First-principles data

Q: What does MEAM (force field) give for the (111) surface of Co3Mn [Pm-3m] (3.9 Å film)?
A: The surface energy per unit area is 1.7 J/m².

Task: estimate the SevenNet-l3i5 (machine-learned potential) result for the (010) face of brookite (TiO₂) (film thickness 4.6 Å).
Answer: surface energy per unit area 0.6 J/m²
Experiment gives TiO2 (brookite, Pbca) a mean surface energy of 1 J/m² (calorimetry).

Task: estimate the PBE result for the (11-20) surface of CdInAlO4 [R3m] (8.4 Å film).
Answer: surface energy per unit area 0.8 J/m²

Task: estimate the LDA result for the (0001) face of Pt₂Si₃ [P6₃/mmc, no. 194] (film thickness 6.1 Å) (remark: doubtful: it includes the strain energy of another functional's geometry).
Answer: surface energy per unit area 1.4 J/m²